Calculations on the etch step (*Si)SiCl3 + HCl(g) → *SiH + SiCl4(g) (HCl breaking the last Si-Si back bond; once the site has reacted with 2 HCl) on Si(100)-(2×1) passivated with one H per dimer atom (two per dimer) (simulation cell with a 1.18 nm² cross-section parallel to the surface) with r2SCAN+rVV10 (remark: not checked against measurements; includes a rearrangement after desorption; other bonds change too) yield a desorption energy (E$_{des}$) of the gas-phase product of -1.36 eV.
With HSE06 on r2SCAN geometries, we obtain for an In atom (with a share of the trapped electrons; neighbours O at 2.09 and 2.35 Å; nearest metal Zn at 2.77 Å; 1.39 Å from the defect) at an O vacancy (charge 0; the missing O was bonded to 2 In and 2 Zn; nearest metals In at 1.4 Å, Zn at 1.8 Å, In at 2.4 Å, Zn at 2.8 Å and In at 3.8 Å) in amorphous InGaZnO4 (remark: such values missed their lab check, which had only other elements; a learned potential made the glass) a C_Q(¹¹⁵In) of -612 MHz and a quadrupole asymmetry parameter η of 0.47.
With r2SCAN+rVV10 on rescaled rev-vdW-DF2 geometries, we obtain for the F_Ni substitutional defect 0.7 Å beneath the Ni-terminated (100) surface of δ-Ni$_2$Si (lattice constants ordered b < a < c, fluorine displaced from the site upon relaxation) (remark: the same calculation in rev-vdW-DF2 missed its lab check on pure metals; the clean slab may be magnetic) an energy to replace nickel with fluorine, using ferromagnetic solid nickel and gas-phase HF minus ½ H$_2$ as reservoirs of -0.43 eV.
With RPBE//r2SCAN+rVV10, we obtain for the reaction HfI4 → HfI3* + I* on bare cubic TaN(100), distorted (cell footprint 1.54 nm²) (remark: not checked against measurements; a structure isn't fully relaxed; its electronic state is in doubt; the ideal slab's distortion is peculiar to this cell; the product is barely a minimum) a reaction energy from the separated reactants to the adsorbed products of -1.06 eV.
Calculations on an Al atom (bonded to 4 O at 1.73 to 1.85 Å; 2.0 Å from the defect's centre; 1.4 Å into the amorphous Al2O3 from the interface) at an O vacancy (charge +2; 0.5 Å into the amorphous Al2O3 from the interface) in a stack of amorphous HfO2 on amorphous Al2O3 with r2SCAN ΔSCF on HSE06 geometries (remark: atoms' shifts narrowly missed their lab check; one small model of the interface; includes a wider rearrangement of the stack; the frozen core made Al's shifts 12% off in test molecules) yield an aluminum 2p binding energy minus its average over the interior of the amorphous Al$_2$O$_3$ lacking the defect of 0.81 eV.
With BEEF-vdW on rescaled rev-vdW-DF2 geometries, we obtain for interstitial fluorine just below the Ni/Si-terminated (111) surface of NiSi (axes b < a < c, 1.3 F atoms/nm², most stable site up to 2.15 Å deep) (remark: the same calculation in rev-vdW-DF2 missed its lab check on pure metals; a host atom moved far off its site; metastable, as a structure with a displaced host atom lies lower) a formation energy of absorbed fluorine from HF(g) with ½ H$_2$(g) as byproduct (negative means exothermic) of 1.76 eV and a relative energy vs. surface F of 3.56 eV.
With r2SCAN on r2SCAN+rVV10 geometries, we obtain for a C atom (bonded to 2 Ru and 2 Al of the surface) of reacted CF (split into C (on Al and Ru) and F (on Al and Ru)) on bare, unpassivated (110) RuAl (surface concentration Γ = 1.00 nm⁻²) (remark: other products may be lower) a Bader atomic charge q(C) in the electronic ground state of -0.83 e, a QTAIM charge of C in the presence of the core hole, including the hole's charge of -1.07 e and an adsorbate Bader electron gain in the core-hole state (overstates charge transfer) of 1.24.
Calculations on the gas-phase ion-pair formation e⁻ + NiPr2 → CH3CHNCH(CH3)2⁺ + CH3⁻ + e⁻ (parent molecule: diisopropylaminyl radical) with B2GP-PLYP-D3(BJ)//ωB97X-D3(BJ) (remark: not checked against measurements) yield a 0 K thermochemical limit for the reaction of 9.19 eV.